First-principles data

Al4B2P5Sb in P3m1 by PET-OMat-S (machine-learned potential) → single-crystal elastic constant C44 31.05 GPa, ν_VRH 0.307, Vickers hardness predicted by an empirical model 5.584 GPa, longitudinal acoustic velocity (polycrystalline average) 6.668 km/s, transverse acoustic velocity vT in polycrystalline form 3.519 km/s, θD^el 440.3 K
InPS2 in R-3m by MACE-MPA-0 (machine-learned potential) → single-crystal elastic constant C44 12.53 GPa, ν_VRH 0.340, longitudinal acoustic velocity (polycrystalline average) 4.891 km/s, transverse acoustic velocity vT in polycrystalline form 2.407 km/s, θD^el 281.6 K